Computed values

Calculations on Sn8Au7AgSb8 [P1] with optPBE-vdW (remark: doubtful: it includes the strain energy of another functional's geometry) yield an energy relative to the composition-weighted average of AuSnSb and AgSnSb in their Pbca forms of 4.908 meV atom⁻¹.